Calculated properties

r2SCANh run on NaAsTe2 (Cc, #9) finished: E_f = -0.45 eV/atom
r2SCAN run on IrZrH (Cmcm, #63) finished: E_f = -0.66 eV/atom